Calculated properties

rhombohedral ordered Sn₀.₄Ge₀.₆Se₀.₄Te₀.₆ (R3m) / SCAN (remark: doubtful: the gap is so narrow that the bands may be inverted) / electron effective mass m*: 0.33 m_e
tetragonal ordered RbNa₀.₅Li₀.₅Te (P4̄m2) / HSE06 / electron effective mass m*: 0.24 m_e
cubic NaPbIrH₆ (F4̄3m) / SCAN / electron effective mass m*: 0.50 m_e
rhombohedral Sr₂AuN (R3̄m) / r2SCAN+SOC / electron effective mass m*: 0.23 m_e
orthorhombic ordered Sr₂Sn₀.₅Si₀.₅O₄ (F222) / r2SCAN / electron effective mass m*: 0.46 m_e
tetragonal CsRbCaCl₄ (I4mm) / PBEsol / electron effective mass m*: 0.43 m_e
monoclinic K₂SCl₆ (C2/m) / PBEsol (remark: doubtful) / electron effective mass m*: 0.47 m_e
rhombohedral ordered Ba₀.₅Sr₀.₅Cl₂ (R3̄m) / r2SCAN (remark: doubtful) / electron effective mass m*: 0.91 m_e
monoclinic RhTeCl (C2/m) / optB88-vdW (remark: doubtful) / electron effective mass m*: 0.45 m_e
monoclinic Mn₂GeBr₆ (C2/m), 2D slab, 2-layer / HSE06 (remark: doubtful: the result may have an error that comes from the set-up or the analysis) / electron effective mass m*: 0.57 m_e
HfTeH2 (R3m) / HSE06 / electron effective mass m*: 0.28 m_e
trigonal SrPbZn₂O₂S₂ (P3m1) / rev-vdW-DF2 / electron effective mass m*: 0.28 m_e
orthorhombic ordered Cs₀.₂₅Rb₀.₂₅Li₀.₅Br (Imm2) / TASK (remark: doubtful) / electron effective mass m*: 0.45 m_e
orthorhombic ordered Mg₀.₁₂₅Hg₀.₁₂₅Zn₀.₇₅S₀.₅Se₀.₅ (Fmm2) / HSE06 / electron effective mass m*: 0.17 m_e
monoclinic ordered Hf₀.₈Zr₀.₂S₀.₈Se₁.₂ (Cm) / HISS (remark: doubtful) / electron effective mass m*: 0.68 m_e
tetragonal CsPb₂F₅ (I4/mmm) / LDA / electron effective mass m*: 0.43 m_e